Computed values

When Cu2B2Se3S [C2] is calculated with r2SCAN, the r2SCAN Boltzmann-transport lattice thermal conductivity κ_l along the best-conducting direction at 300 K is 7.54 W m-1 K-1.